According to DFT (r2SCAN), Al$_8$MoW$_2$ in C2/m has an incompressibility of 160 GPa.